Computed values

| formula | symmetry | system | method | remark | result |
|---|---|---|---|---|---|
| bixbyite In2O3 | Ia-3 | F on O's site next to a vacancy of In, on the In site with 6 O neighbours at a mean 2.19 Å, net spin 1 μB at charge -1 and 0 μB at charge -2 | HSE | one charge is never the lowest (negative U); such values missed their lab check | Franck–Condon energy EFC in final charge state -1, from the ground-state geometry of initial charge state -2 0.97 eV; mean number of phonons emitted (Huang–Rhys factor) on relaxing in charge state -1 from the charge -2 geometry 32; accepting-mode phonon energy ħΩ for charge state -1, along the -1/-2 configuration coordinate 26 meV; Franck–Condon energy EFC in final charge state -2, from the ground-state geometry of initial charge state -1 1.19 eV; mean number of phonons emitted (Huang–Rhys factor) on relaxing in charge state -2 from the charge -1 geometry 36; accepting-mode phonon energy ħΩ for charge state -2, along the -1/-2 configuration coordinate 30 meV |
| 4H-SiC | - | Cl-Be pair (Cl(C)–Be(Si)), hk configuration, C(h) and Si(k) sites, total magnetic moment 1 μ_B for q = 0 and 0 μ_B for q = -1 | HSE | depends on the cell's size; such values missed their lab check | Franck–Condon energy EFC in final charge state 0, from the ground-state geometry of initial charge state -1 0.54 eV; mean number of phonons emitted (Huang–Rhys factor) on relaxing in charge state 0 from the charge -1 geometry 8.7; accepting-mode phonon energy ħΩ for charge state 0, along the 0/-1 configuration coordinate 56 meV; Franck–Condon energy EFC in final charge state -1, from the ground-state geometry of initial charge state 0 0.40 eV; mean number of phonons emitted (Huang–Rhys factor) on relaxing in charge state -1 from the charge 0 geometry 6.1; accepting-mode phonon energy ħΩ for charge state -1, along the 0/-1 configuration coordinate 58 meV |
| ordered Hf0.5Zr0.5O2 | Pc | F dopant on an O site, on the O sublattice with 1 Hf and 2 Zr neighbours, average bond length 2.11 Å, total magnetization 1 μB for q = 0 and 0 μB for q = -1 | r²SCAN | one charge would lose its carrier to a band; from an extrapolated curve; such values missed their lab check | Franck–Condon energy EFC in final charge state -1, from the ground-state geometry of initial charge state 0 1.05 eV; mean number of phonons emitted (Huang–Rhys factor) on relaxing in charge state -1 from the charge 0 geometry 36 |
| alpha-Al2O3 | R-3c | Ni dopant on an Al site, spin state with total moment 1 μB for defect charge 0 and 2 μB for defect charge -1 | DD-r2SCAN | a lower electronic state was found; such values missed their lab check | Franck–Condon energy EFC in final charge state 0, from the ground-state geometry of initial charge state -1 1.28 eV; mean number of phonons emitted (Huang–Rhys factor) on relaxing in charge state 0 from the charge -1 geometry 17; accepting-mode phonon energy ħΩ for charge state 0, along the 0/-1 configuration coordinate 64 meV; Franck–Condon energy EFC in final charge state -1, from the ground-state geometry of initial charge state 0 1.49 eV; mean number of phonons emitted (Huang–Rhys factor) on relaxing in charge state -1 from the charge 0 geometry 21; accepting-mode phonon energy ħΩ for charge state -1, along the 0/-1 configuration coordinate 65 meV |
| m-HfO2 | - | Ta-Ba pair (Ta(Hf)–Ba(Hf)), spin-polarized, total moment 1 μB at charge state 0 and 0 μB at charge state -1, not the lowest-energy structure but a metastable one at charge state -1 | r²SCAN | one charge is never the lowest (negative U); from an extrapolated curve; such values missed their lab check | Franck–Condon energy EFC in final charge state 0, from the ground-state geometry of initial charge state -1 0.92 eV; mean number of phonons emitted (Huang–Rhys factor) on relaxing in charge state 0 from the charge -1 geometry 39 |
| monoclinic ZrO2 | P21/c | N on O's site, on the O site with 4 Zr neighbours at a mean 2.21 Å, net spin 1 μB at charge 0 and 0 μB at charge -1, in a metastable form at charge 0 | DD-r2SCAN | one charge is never the lowest (negative U); such values missed their lab check | Franck–Condon energy EFC in final charge state 0, from the ground-state geometry of initial charge state -1 1.13 eV; mean number of phonons emitted (Huang–Rhys factor) on relaxing in charge state 0 from the charge -1 geometry 28; accepting-mode phonon energy ħΩ for charge state 0, along the 0/-1 configuration coordinate 35 meV; Franck–Condon energy EFC in final charge state -1, from the ground-state geometry of initial charge state 0 1.28 eV; mean number of phonons emitted (Huang–Rhys factor) on relaxing in charge state -1 from the charge 0 geometry 28; accepting-mode phonon energy ħΩ for charge state -1, along the 0/-1 configuration coordinate 41 meV |